DFT results

We ran LAK on CoCuMo<sub>2</sub> (P4/mmm, tetragonal) (using the CoCuAl<sub>2</sub> cell parameters) and found that its near-Fermi-level density of states (DOS, window half-width ≈ 0.2 eV) is 0.751 states/eV per atom, its average electron speed at the Fermi level is 4.225 10⁵ m/s, its electron spin polarization in an energy window around E<sub>F</sub> is -0.47 % and its max. atomic spin moment m<sub>s</sub> is 1.822 μB.
When actinium nitride (P6<sub>3</sub>mc, hexagonal) ((0001)-plane biaxial strain: +0.75%) is calculated with PBEsol, the near-Fermi-level density of states (DOS, window half-width ≈ 0.2 eV) is 0.069 states/eV per atom.
We ran r2SCAN on CsCl-type MnPd (remark: not the ground state) and found that its near-Fermi-level density of states (DOS, window half-width ≈ 0.2 eV) is 0.508 states/eV per atom, its electron spin polarization in an energy window around E<sub>F</sub> is -46.08 % and its max. atomic spin moment m<sub>s</sub> is 4.142 μB. Experiment gives MnPd (P4/mmm) an ordered moment of 4.4 μB (for Mn, neutron diffraction).
When MoTaC<sub>2</sub> (P-3m1, trigonal) is calculated with PBEsol, the near-Fermi-level density of states (DOS, window half-width ≈ 0.2 eV) is 0.567 states/eV per atom, the average electron speed at the Fermi level is 3.918 10⁵ m/s, the intraband plasma frequency ω<sub>p</sub> (isotropic average) is 4.965 eV, the Drude plasma frequency for light polarized in the basal plane is 5.041 eV, the Drude ħω_p (c-axis component) is 4.810 eV and the ρ<sub>0λ</sub> averaged over transport directions is 8.936 10⁻¹⁶ Ω m².
We ran GFN1-xTB (tight binding) on GeSi<sub>3</sub>C<sub>4</sub> (Pmm2, orthorhombic) and found that its near-Fermi-level density of states (DOS, window half-width ≈ 0.2 eV) is 0.221 states/eV per atom.
We ran PW91 on Ag<sub>3</sub>Bi<sub>2</sub> (P-3m1, trigonal) and found that its near-Fermi-level density of states (DOS, window half-width ≈ 0.2 eV) is 0.432 states/eV per atom.
When cubic Mn<sub>3</sub>Ga (Fm-3m, cubic) (+1.5% [110] uniaxial strain) is calculated with r2SCAN, the near-Fermi-level density of states (DOS, window half-width ≈ 0.2 eV) is 0.478 states/eV per atom, the average electron speed at the Fermi level is 2.695 10⁵ m/s and the max. atomic spin moment m<sub>s</sub> is 3.363 μB. In the lab, unstrained Mn3Ga (D0_22, I4/mmm) shows an ordered moment of 3.29 μB (for Mn, 2b site, total magnitude, tilted 21 deg from c-axis, neutron diffraction).
When GaH<sub>2</sub>F (P4/mmm, tetragonal) is calculated with r2SCAN, the near-Fermi-level density of states (DOS, window half-width ≈ 0.2 eV) is 0.051 states/eV per atom.